Computed values

Within rev-vdW-DF2, the reaction N2O* → N2* + O* on Rh(111) precovered with 1.3 hfac per nm² (1.57 nm² cell, hfac: hexafluoroacetylacetonate) (remark: this method missed its lab check on clean surfaces' barriers) is found to have a forward barrier Ea,fwd, referenced to the adsorbed reactant of 0.09 eV, a reverse Ea relative to isolated adsorbed products of 2.75 eV and a transition-state energy relative to the gas-phase reactant of -0.39 eV.